Simulation summary

[PET-MAD-S 1.6 (machine-learned potential)] Hf4Al2CF (space group #164): atomic volume = 17 Å3/atom